Formula & Symmetry & Case & Functional & Remark & A(⁹¹Zr) principal value (smallest in magnitude) [MHz] & ⁹¹Zr principal hyperfine coupling constant of intermediate magnitude [MHz] & ⁹¹Zr hyperfine interaction tensor eigenvalue of greatest magnitude [MHz] \\
\hline
baddeleyite (ZrO2) & - & oxygen-tantalum pair (O_i–Ta_Zr), charge 0, spin 1/2, about C1 symmetry, nucleus: Zr with 8 O at 2.08 to 2.36 Å, 2.11 Å from the atom with the most spin & HSE06 & this charge is never the stable one; the isotropic part is numerically unsure by about 3 MHz; the isotropic part lacks core polarization & 15.7 & 16.2 & 17.1 \\
HfZrO4 & Pc & Mg on Hf's site next to W on Hf's site, polar orthorhombic phase, Hf and Zr in alternate (001) planes, charge -1, spin 1/2, about C1 symmetry, nucleus: Zr with 7 O at 2.02 to 2.26 Å, 3.44 Å from the atom with the most spin & HSE06 & hardly checked against measurements for such a metal; the isotropic part is numerically unsure by about 3 MHz; the isotropic part lacks core polarization & -13.3 & -14.4 & -15.4 \\